DFT results

Formula & Space group & Method & Remark & Excess enthalpy over a mechanical mixture of Pmmn LiGeNO and Pmmn LiZrNO [meV per atom] \\
\hline
Li2ZrGeN2O2 & Pmm2 & HSE06 & doubtful: it includes the strain energy of another functional's geometry & 124.0 \\